ZnLiI3 (#1)
functional: r2SCAN+rVV10
formation energy per atom: -0.91 eV per atom

NiMnF8 (Pmmn)
functional: r2SCAN+rVV10
formation energy per atom: -2.10 eV per atom

Zr2SiSe (#63)
functional: r²SCAN
formation energy per atom: -1.23 eV per atom

Ta2AlLa2TlO10 (#15)
functional: r²SCAN
formation energy per atom: -3.20 eV per atom

AsS3 (P4132)
functional: r2SCAN+rVV10
formation energy per atom: -0.01 eV per atom

PdSiSe3 (#58)
functional: r2SCAN+rVV10
formation energy per atom: -0.41 eV per atom

ordered Cd0.875Zn0.125SeS (#146)
functional: r²SCAN
formation energy per atom: -0.46 eV per atom

CuHg3Br7 (R-3)
functional: r2SCAN+rVV10
formation energy per atom: -0.49 eV per atom